| crystal | symmetry | system | theory | remark | result |
|---|---|---|---|---|---|
| a-HfO₂/ML-WSe₂ | - | Se atom (bonded to 3 W at 2.52 to 2.56 Å; 3.0 Å from the defect's centre; 1.8 Å into the monolayer WSe2 from the interface) at a Se vacancy (charge -2; 1.6 Å into the monolayer WSe2 from the interface) in a stack | r2SCAN ΔSCF on HSE06+D3(BJ) geometries | atoms' shifts narrowly missed their lab check; one small model of the interface | core-level Se 3d binding-energy shift (relative to the same atom without the defect) -0.70 eV |
| 2H-WSe₂ | P6₃/mmc, hexagonal | nitrogen on the selenium site (N_Se), 2H polytype, at the measured lattice, charge -1, atom: Se with 3 W at 2.54 Å and 1 N at 2.85 Å, 2.9 Å from the defect | r2SCAN ΔSCF | such values missed their lab check, which had only other elements | core-level Se 3d binding-energy shift (relative to the perfect crystal) -0.55 eV; initial-state part of the Se 3d shift (relative to the perfect crystal) -0.49 eV; final-state (screening) part of the Se 3d shift (relative to the perfect crystal) -0.06 eV |
| diamond cubic Si | Fd-3m | Se on Si's site next to Zn on Si's site, charge 0, atom: Se with 3 Si at 2.45 Å and 1 Zn at 2.63 Å, part of the defect | r2SCAN ΔSCF | such values missed their lab check, which had only other elements; one k-point can split like atoms by about 0.3 eV; less sure, as charge may have moved towards the hole | core-level Se 3d binding-energy shift (relative to Se on Si's site at charge 0) 0.43 eV; final-state (screening) part of the Se 3d shift (relative to Se on Si's site at charge 0) 0.23 eV |